First-principles data

Formula, System, Theory, Remark, Infrared intensity per cell for polarization perpendicular to the surface [km/mol]
otherwise H-passivated (110) surface of Si, "band of the Si-H stretch of SiH2 bonded to Ge and Si (2 modes per cell) at the reacting site after the step Si2H6(g) → Si2H5* + H* (at two bonded surface atoms (bare Ge and bare Ge)), computational cell 1.3 nm² in area", rev-vdW-DF2, not checked against measurements; the product may have lower forms, 9.0
α-cristobalite SiO2(101) with 4.9 single silanols per nm², "band of the antisymmetric Si-O stretch of O bonded to two Si (one mode per cell) at the reacting site after the step O-SiH2I* + H2O → O-SiH2(OH)* + HI (earlier: SiH2I2 binds at O-H and loses I as HI), 1.6 nm² cell", r2SCAN+rVV10, not checked against measurements; the product may have lower forms, 270